First-principles data

r²SCAN+rVV10 run on coincidence interface of Ir(111) with Ta-terminated WC-type TaN(0001), 16:13 lattice match, 13.9° rotation, strains of 2.7% and 2.7% in TaN (remark: the same calculation in r2SCAN missed its lab check; an idealized interface) finished: thermodynamic work of adhesion = 6.84 J/m^2
HSE06 run on alpha-Al2O3 (R-3c), O_i-O_i associate, charge -1, spin 1/2, about C1 symmetry, nucleus: O with 1 O at 1.40 Å and 3 Al at 1.81 to 2.24 Å, part of the defect, 2.28 Å from the atom with the most spin (remark: this charge is never the stable one) finished: ¹⁷O principal hyperfine coupling constant (smallest in magnitude) = 12.2 MHz, intermediate-magnitude principal value of the ¹⁷O hyperfine tensor = 14.6 MHz, oxygen-17 hyperfine interaction tensor eigenvalue farthest from zero = 16.4 MHz, core spin-polarisation contribution to A_iso(¹⁷O) = 1.23 MHz
HSE06-D3(BJ)//r²SCAN+rVV10 run on Si0.5Ge0.5(100)(2×1) with one H per dimer atom, etch step (*Si)2(*SiH)GeF + HF(g) → (*Si)(*SiH)GeF2 + *SiH (HF breaking the Ge-Si back bond), initial Ge site coordination: 1 F at 1.76 Å + 3 Si at 2.40/2.41/2.45 Å, A_cell = 1.22 nm² (remark: not checked against measurements; one random arrangement of the alloy) finished: binding energy of the reactant on the surface before reaction (negative if bound) = -0.49 eV, reaction energy ΔEr from the isolated reactants to the product = 0.08 eV
PBEsol run on F_O point defect in a-ZrO2 sandwiched by Pt(111) contacts, 2.4 Å from the terminating plane of the electrode at interface 1, local bonding 1 Pt + 3 Zr, density per area 9.9×10¹³ cm⁻² (remark: one site in one model; includes a wider rearrangement of the stack; another form of the defect shifts it differently; only its sign was checked against measurements) finished: electron barrier shift (positive for an increase in effective work function) = -0.01 eV
r²SCAN+rVV10 run on bare Mo(110), surface Mo atom (bonded to 10 Mo, and to In of the adsorbate; level with the adsorbate-free surface's top heavy atom; one of 4 alike) beside reacted InMe3 (split into CH3In (on Mo) and 2 × CH3 (on Mo)), coverage 0.89 per nm² (remark: other products may be lower) finished: smallest bonded Mo–Mo distance = 2.62 Å, longest Mo–Mo bond length = 3.21 Å, Mo(surface)-In(adsorbate) bond distance = 2.83 Å
PBEsol ΔSCF on HSE06 geometries run on nitrided SiO2 on the 4H-SiC{0001} faces, Si atom (bonded to 3 O at 1.62 to 1.63 Å and 1 C at 1.88 Å; 1.1 Å into the amorphous SiO2 from the interface at the C face (000-1) of 4H-SiC) in a stack (remark: atoms' shifts narrowly missed their lab check; one small model of the interface; the frozen core made Si's shifts 12% too large in test molecules; includes this model's interface dipole) finished: Si 2p chemical shift from the average binding energy in the bulk-like region of the 4H-SiC = 1.89 eV, initial-state term of ΔEB(Si 2p) relative to the mean EB inside the 4H-SiC = 0.94 eV, total minus initial-state Si 2p core-level shift (both relative to the mean line inside the 4H-SiC) = 0.95 eV
PBE0-D3(BJ)//ωB97X-D3(BJ) run on gaseous 4-ClC6H4NH2, name: 4-chloroaniline finished: vertical ionization energy = 7.80 eV, IP_ad = 7.48 eV
harmonic transition-state theory on r²SCAN+rVV10//rev-vdW-DF2 run on reaction Ir(MeCp)(chd)* → Ir(cyclo[C(CH2)CHCHCHCH])(chd)* + H* on Ir(111) precovered with 3.7 NH per nm², 1.61 nm² cell, chd: 1,3-cyclohexadiene (remark: the same calculation in rev-vdW-DF2 missed its lab check on clean surfaces' barriers; the search may have missed a lower arrangement of the layer; may be too fast, as any rise to the separated fragments isn't counted) finished: log10(k1/s⁻¹), forward step, T = 200 °C = 3.0, log10(k1/s⁻¹), forward step, T = 300 °C = 4.7, log10(k1/s⁻¹), forward step, T = 400 °C = 5.9
optB88-vdW//rev-vdW-DF2 run on CHCO(ads) on O-precovered Ru(0001) with an O areal density of 11.8 × 10^14 cm⁻², supercell area of 1.02 nm² (remark: the same calculation in rev-vdW-DF2 missed its lab check on clean surfaces; an adsorbed state may be short-lived) finished: ΔEf (vs. CH4(g), H2O(g), H2(g)) = 3.40 eV, ΔE_ads relative to the clean surface (positive = weaker adsorption) = 1.27 eV
r²SCAN run on Si-substituted wurtzite Al0.75Sc0.25N (cation-site fraction 6.25%) with compensating cation vacancies (cation-site fraction 2.08%), (0001) thin film under -2% biaxial strain, one quasirandom Al32Sc12Si3N48 supercell (remark: not checked against measurements) finished: longitudinal wave velocity along the c axis at constant electric displacement = 9.64 km s⁻¹
PBEsol run on a 2-atom Ta cluster on 4H-SiC(0001), with one H on each top Si atom, lowest form found, including any reaction with the surface (remark: the same calculation in r2SCAN+rVV10 missed its lab check; it reacts with the surface, and a lower structure may well be missing) finished: island binding energy per atom with respect to well-separated adatoms (> 0 if bound) = 1.27 eV, E/atom above the bulk metal = 3.10 eV, average energy per atom needed to remove all atoms of the cluster from the surface to vacuum as free atoms = 5.84 eV
r²SCAN run on amorphous InGaZnO4, Ga atom (bonded to 5 O; 3.99 Å from the defect) at interstitial H (charge -1; as H on metal; nearest metals Zn at 1.7 Å, In at 1.9 Å, Zn at 2.4 Å, In at 3.1 Å and Ga at 3.5 Å) (remark: such values missed their lab check; a learned potential made the glass; usually not the lowest form at this charge) finished: ⁷¹Ga C_Q = -26.7 MHz, η (EFG) = 0.17
HSE06 (partly with r²SCAN force constants) + T-matrix and Boltzmann transport run on zinc-blende InP (F-43m), As on In's site, charge +2, no free-carrier scattering, 1e20 defects/cm³ (remark: the same calculation in r2SCAN missed its lab check on dopants that give free carriers; the defect's scattering is probably a little low) finished: lattice thermal conductivity κL at 300 K including only the force-constant perturbation of the defect = 39.3 W/(m K)
HSE06-D3(BJ)//r²SCAN+rVV10 run on β-Si3N4(0001) with 6.0 NH2 and 6.0 NH per nm², etch step (*N)2(*NH)SiBr + HF(g) → (*N)2(*NH)SiF + HBr(g) (HF replacing Br), 1.50 nm² cell finished: calculated band gap of the thin slab before the reaction step, including surface states = 4.42 eV, energy of the highest occupied state of the initial slab, referenced to vacuum = -5.16 eV, position of the slab's lowest empty level prior to reaction, with the vacuum level set to zero = -0.74 eV, calculated band gap of the thin slab at the transition state, including surface states = 3.75 eV, calculated post-step slab gap (thin slab, incl. surface states, free of gaseous products) = 4.30 eV, top of the slab's occupied states relative to vacuum at the end of the step, with any evolved gas removed = -5.04 eV
rev-vdW-DF2 run on boron interstitial in the subsurface region of Al3Ta(110) (Al-terminated), areal boron concentration 1.4 nm⁻², lowest-energy configuration with the atom in the first 2.15 Å below the surface finished: max. host atom displacement = 0.41 Å, host deformation energy = 0.69 eV
r²SCAN+rVV10 run on isolated slab with 6 metal-atom layers built from bulk P21/c Hf0.5Zr0.5O2 in the (010) orientation, layer-by-layer Hf/Zr alternation, 1 O per surface exchanged for F (2 F per O) in a 27 Å² cell (remark: not checked against measurements) finished: distance between cation planes 1 and 2, counting from the side with the higher vacuum potential = 2.603 Å, distance between cation planes 2 and 3, counting from the side with the higher vacuum potential = 2.615 Å, distance between cation planes 3 and 4, counting from the side with the higher vacuum potential = 2.602 Å, distance between cation planes 4 and 5, counting from the side with the higher vacuum potential = 2.606 Å, distance between cation planes 5 and 6, counting from the side with the higher vacuum potential = 2.604 Å
transition-state theory on ωB97M-V//r²SCAN+rVV10 run on amorphous HfO2 with 6.7 OH per nm², reaction Ru(tmm)(CO)3 → Ru(tmm)(CO)2* + CO (Ru(tmm)(CO)3 = tricarbonyl(trimethylenemethane)ruthenium) at a full inhibitor layer of ethanol (bound by EtOH + OH* → C2H5O* + H2O; 5.9 per nm²), less one molecule per cell,, 1.19 nm² cell, gas at 10 Pa (remark: not checked against measurements; one patch of a glass that a learned potential made; with estimated vibrations) finished: log10 of the site-normalised net rate (s⁻¹) at 150 °C, parallel reactions not considered = -19.3, log10 of the site-normalised net rate (s⁻¹) at 250 °C, parallel reactions not considered = -15.7, log10 of the site-normalised net rate (s⁻¹) at 350 °C, parallel reactions not considered = -13.2
RPBE on r²SCAN+rVV10 geometries run on one Cd atom on free-standing monolayer h-BN with a four-atom hole (one B and its three neighbours) (remark: the same calculation in r2SCAN+rVV10 missed its lab check) finished: adsorption energy at the most stable site, relative to the isolated atom (positive = bound) = -0.19 eV, relative energy of the permeation transition state (reference: isolated atom) = 3.40 eV, ΔE_min (ref. adatom on pristine sheet) = 0.07 eV, ΔETS for passing through the sheet (ref. adatom on pristine sheet) = 3.28 eV
CCSD(T)//ωB97X-D3(BJ) run on the gas-phase abstraction SiBr4 + SiCl3 → SiBr3 + SiBrCl3 finished: enthalpy change of the reaction at 298 K = -14.3 kJ/mol
LDA run on polar orthorhombic (Pca21) HfO2 with Gd on 6.25% of the cation sites and compensating vacancies on 1.56% of the O sites, (111) layer strained biaxially by +1%, random alloy modelled by a single Hf30Gd2O63 SQS, no domain walls, long axis as 1 and polarization direction as 3, fluorite taken as the nonpolar reference (remark: not checked against measurements) finished: stiffness coefficient C11 = 378 GPa, stiffness coefficient C22 = 389 GPa, stiffness coefficient C33 = 382 GPa, stiffness coefficient C23 = 128 GPa, stiffness coefficient C13 = 119 GPa, stiffness coefficient C12 = 149 GPa
transition-state theory on ωB97M-V//r²SCAN+rVV10 run on hydroxylated monoclinic ZrO2(-111), with 4.5 bridging OH per nm², trimethoxy(propyl)silane adsorbed, 1.33 nm² cell (remark: not checked against measurements; includes a rearrangement of the surface) finished: molecular desorption activation energy from the local Arrhenius slope at 250 °C = 2.25 eV, log10 of the first-order rate constant for molecular desorption in s⁻¹ at 150 °C = -3.2, log10 of the first-order rate constant for molecular desorption in s⁻¹ at 250 °C = 1.9, log10 of the first-order rate constant for molecular desorption in s⁻¹ at 350 °C = 5.4, log10 of the first-order rate constant for molecular desorption in s⁻¹ at 450 °C = 7.9
r²SCAN run on diamond (C), interstitial Ni diffusion, path: the lowest for long-range travel, charge 0 (remark: this method missed its lab check) finished: lowest eigenvalue of the saddle-point elastic dipole tensor relative to the orientation-averaged ground state (positive for lattice expansion) = -19.8 eV, middle eigenvalue of ΔP = P_saddle − ⟨P_ground state⟩, with ⟨ ⟩ the average over orientations (positive for lattice expansion) = -7.9 eV, ΔP_max, largest principal elastic dipole of the transition state after subtracting the orientation-averaged ground-state dipole (positive for dilatation of the crystal) = 14.7 eV
scalar-relativistic r²SCAN run on scandium–niobium neutral-atom pair in isolation, minimum-energy electronic state among those found finished: splitting between the two lowest-energy electron configurations found (R = 1.2 Å) = 0.15 eV, splitting between the two lowest-energy electron configurations found (R = 1.3 Å) = 0.60 eV, splitting between the two lowest-energy electron configurations found (R = 1.4 Å) = 0.57 eV, splitting between the two lowest-energy electron configurations found (R = 1.5 Å) = 0.56 eV, splitting between the two lowest-energy electron configurations found (R = 1.6 Å) = 0.55 eV, splitting between the two lowest-energy electron configurations found (R = 1.8 Å) = 0.08 eV
transition-state theory on optB88-vdW//r²SCAN+rVV10 run on bare W(110), reaction Mo(NMe2)4 → C8H23MoN4* + H* (by C-H scission; Mo(NMe2)4 = tetrakis(dimethylamido)molybdenum) at a full inhibitor layer of butanethiol (bound by BuSH → C4H9* + S* + ½ H2; 2.7 per nm²), less one molecule per cell,, 1.48 nm² cell, gas at 10 Pa (remark: not checked against measurements; an unconfirmed saddle; its electronic state is in doubt; with estimated vibrations) finished: Arrhenius activation energy of the reaction from the adsorbed state at 250 °C = 0.62 eV, log10(k/s⁻¹) from the adsorbed state at 250 °C = 2.7
r²SCAN run on amorphous In-Ga-Zn oxide (In:Ga:Zn = 2:2:1), H atom (of a hydroxyl; nearest O at 0.992 and 1.65 Å; its O has In at 2.17 Å (which has 5 O), In at 2.30 Å (6 O), In at 2.52 Å (6 O)) at interstitial H (charge -1; as a hydroxyl; nearest metals In at 2.6 Å, Ga at 2.7 Å, In at 2.8 Å, In at 2.9 Å and In at 2.9 Å) (remark: such values missed their lab check, which had only other elements; a learned potential made the glass; the structure isn't a minimum in HSE06; metals trap two of the electrons, and in HSE06 such forms are almost never as stable as charge +1; includes a lasting rearrangement of the glass) finished: C_Q (e²qQ/h) of ²H = 0.207 MHz, η (EFG) = 0.04
PBEsol run on HgIn (R-3m), r2SCAN structure finished: average carrier speed at the Fermi level = 14.1 ×10⁵ m/s
LAK on r²SCAN geometries run on gallium zinc oxide (amorphous, 1 Ga per 2 Zn), Zn atom (bonded to 4 O at 1.92 to 2.06 Å), defect-free quenched configuration #2 (remark: such values missed their lab check; a learned potential made the glass; the sign means little, as η is near 1) finished: C_Q(⁶⁷Zn) = 22.5 MHz
transition-state theory on r²SCAN+rVV10 (no better than guessing on published processes) run on bare Mo(110) as against amorphous TiO2 with 4.1 × 10¹⁴ OH/cm², initial uptake of tricarbonyl(cycloheptatriene)molybdenum with no inhibitor, P_prec = 10 Pa (remark: this method missed its lab check on sticking probabilities; first steps on ideal surfaces, not a film's selectivity; one patch of a glass that a learned potential made; the limits are for a further step that takes 1 s or no time; this approach missed its lab check on selectivity; uptake on Mo(110) may be too high) finished: lower bound on log10 of the ratio of uptake rates, Mo(110) to TiO2, at 150 °C = 2.1, lower bound on log10 of the ratio of uptake rates, Mo(110) to TiO2, at 250 °C = 3.0, lower bound on log10 of the ratio of uptake rates, Mo(110) to TiO2, at 350 °C = 3.5, upper limit of log10 of the uptake rate on Mo(110) over that on TiO2 at 150 °C = 8.9, upper limit of log10 of the uptake rate on Mo(110) over that on TiO2 at 250 °C = 10.9, upper limit of log10 of the uptake rate on Mo(110) over that on TiO2 at 350 °C = 10.4
r²SCAN+rVV10 run on a-SiO2 (4.1 OH/nm²), inhibitor layer of pyrrole (bound by pyrrole + OH* → C4H4N* + H2O), surface cell area 1.45 nm² (remark: this method missed its lab check on layers' densities and losses; one patch of a glass that a learned potential made; the full layer is unfavourable at 200 °C and 100 Pa; the slab has a lower form; this layer may not form) finished: ΔE_rxn per added molecule, 2.1 → 2.8 nm⁻² = 0.78 eV, ΔE_rxn per added molecule, 2.8 → 3.4 nm⁻² = 1.17 eV
r²SCAN run on amorphous In-Ga-Zn-O (In:Ga:Zn = 5:1:3), O atom (bonded to 3 In and 1 Zn; 2.75 Å from the defect) at an O vacancy holding two H (charge 0; as two H on metals; the missing O was bonded to 3 In and 1 Zn; nearest metals In at 2.0 Å, In at 2.5 Å, Zn at 2.5 Å, In at 2.7 Å and In at 2.8 Å) (remark: not checked against measurements; a learned potential made the glass; includes a lasting rearrangement of the glass; with the core hole its sign may differ) finished: initial-state contribution to the O 1s binding energy shift from the average over O atoms in the defect-free film = 0.16 eV, O 1s BE shift (initial state only, same atom, defective minus pristine) = 0.28 eV
ωB97M-V//ωB97X-D3(BJ) run on the gas-phase ligand exchange Al(C2H5)3 + SiH2Cl2 → Al(C2H5)2Cl + SiH2ClCH2CH3 (remark: not checked against measurements) finished: enthalpy change of the reaction at 298 K = -95.7 kJ/mol, free enthalpy of reaction ΔrG at 100 °C and 1 bar = -99.3 kJ/mol, free enthalpy of reaction ΔrG at 200 °C and 1 bar = -100.6 kJ/mol, free enthalpy of reaction ΔrG at 300 °C and 1 bar = -101.8 kJ/mol, free enthalpy of reaction ΔrG at 400 °C and 1 bar = -103.1 kJ/mol
r²SCAN run on Al substitutional for Si at the C11b WSi2 (211) twin boundary, X_Si substitutional at the GB, distance to GB plane 2.0 Å, one X atom per 0.85 nm² (remark: not checked against measurements) finished: solute binding energy relative to a substitutional site in bulk WSi2, negative if bound = 0.03 eV